According to RPBE on rescaled r2SCAN geometries, a free-standing (110) slab, 1.35 nm thick, of W [Im-3m] (thickness 6 ML, temperature 300 K, current direction [1-1-1]) (remark: not checked against measurements) has a width-normalised Sharvin conductance G_Sh/W of 18.9 G₀/nm, a ballistic electrical conductance divided by cross-section area of 1.08 ×10¹⁵ S/m², a ballistic conductance per unit area relative to bulk of 1.25 and a conductivity ratio σ/σ_bulk assuming equal, constant relaxation times of 1.02. At the LAK on r2SCAN geometries level, an O atom (bonded to 2 In, 1 Ga and 1 Zn; 3.80 Å from the defect) at an O vacancy (charge 0; the missing O was bonded to 1 In, 1 Ga and 1 Zn; nearest metals Zn at 1.5 Å, Ga at 1.6 Å, In at 2.5 Å, Ga at 3.1 Å and Ga at 3.1 Å) in non-crystalline In–Ga–Zn oxide with [In]:[Ga]:[Zn] = 1:3:2 (remark: such values missed their lab check; a learned potential made the glass; the sign means little, as η is near 1) shows a ¹⁷O quadrupole coupling C_Q (eQV_zz/h) of -2.75 MHz. At the r2SCAN+rVV10//rev-vdW-DF2 level, dissociation of adsorbed CNH into CN* and H* on Si-terminated NiSi₂(111) (remark: the same calculation in rev-vdW-DF2 missed its lab check) shows a forward barrier E_a,fwd, referenced to the adsorbed reactant of 0.58 eV. According to r2SCAN-D4/SMD//B3LYP-D4 with 12 explicit outer waters, the aqueous ligand exchange [Al(H₂O)₆]³⁺ + C₇H₄O₃²⁻ → [Al(C₇H₄O₃)(H₂O)₄]⁺ + 2 H₂O (ligand, in any protonation state: salicylate) (remark: the same calculation in ωB97M-V/SMD missed its lab check; the method's mean absolute error on like measurements is 1.9 log units) has a log K for binding at 25 °C of 15.6.